Simulation summary

Q: What does PBE+D3(BJ) give for Ga₂TeSe (R3m) (uniaxial strain ∥ [1-100]: +2.25%)?
A: The mean atomic volume is 27.5 Å³ per atom.

Task: estimate the MACE-MPA-0 (machine-learned potential) result for SbP₂ (P2₁/m) (remark: doubtful: it includes the strain energy of another functional's geometry).
Answer: ΔHf 0.23 eV/atom

Q: What does DFT-PBE give for Mg3Cd3Zn2O8 (Pmm2) (+1.5% biaxial strain in the (001) plane)?
A: The mean atomic volume is 11.6 Å³ per atom.

Q: What does DFT (LDA) give for WMoO₆ (Pmm2)?
A: The lowest zone-center optical phonon frequency (negative if imaginary) is -252.2 1/cm.